At the PBE0-D3(BJ)/SMD//B3LYP-D4 level, the cleavage of the Si–O bond by aqueous HF2⁻ in the Si(OH)3-OSi(OH)3 cluster model of SiO2 (2 further explicit waters, etchant at 1 mol/L, associative path) (remark: this method missed its lab check) shows an activation free energy at 25 °C (largest rise from the reactants or any earlier minimum) of 50.5 kJ mol⁻¹ and a log10 k (Eyring, per bond, k in s⁻¹, 25 °C, 1 M etchant) of 3.9.

At the ωB97M-V/SMD//B3LYP-D4 level, Si-N hydrolysis in Si(NH2)3-NHSiH3 (SiN cluster model, aqueous, ethylenediamine-assisted) (3 further explicit waters, etchant at 1 mol/L, an alternative to the lowest path found, associative path) (remark: this method missed its lab check; ωB97M-V's Si-N barriers are far below those from measured etch rates) shows an activation free energy at 25 °C (largest rise from the reactants or any earlier minimum) of 69.5 kJ mol⁻¹.